r²SCAN+rVV10 gives a vacuum-separated Hf₀.₅Zr₀.₅O₂ (101) slab containing 6 cation planes and constructed from the tetragonal structure (space group P42/nmc) (indexed on a 3.6 × 3.6 × 5.2 Å cell, Hf and Zr in alternate planes, bare, doped with 1 La for Hf and 1 F for O per 45 Å² cell, dopants in the second cation layer) (remark: not checked against measurements; includes a move of the F to the surface) a La solution energy with hexagonal La₂O₃ and HF as sources and monoclinic HfO₂ and H₂O as sinks of -1.097 eV per La and a change in vacuum-level offset upon doping (face nearer the dopants minus far face) of -0.15 eV.
LDA on r²SCAN+rVV10 geometries predicts that a slab model of the monoclinic ZrO₂ (1̄11) surface (P21/c, free-standing, 6 cation layers) (with 2 H2O taken up on each face, doped with 1 La for Zr and 1 interstitial H per 44 Å² cell, dopants in the second cation layer) (remark: not checked against measurements) has an energy of solution of hexagonal La₂O₃ with uptake of H₂O and formation of monoclinic ZrO₂ of 0.247 eV per La.
PBEsol on r²SCAN+rVV10 geometries predicts that the 6-cation-layer unsupported (101) slab of anatase TiO₂ (space group I41/amd) (unpassivated slab, 2×1 in-plane supercell, 1 La in place of Ti and 1 H interstitial per 39 Å², dopants mid-slab) (remark: not checked against measurements) has a solution energy (taking up hexagonal La2O3 and H2O and giving off rutile TiO2) of 1.238 eV per La and an absolute change on doping in the vacuum-level difference between the two faces of 0.09 eV.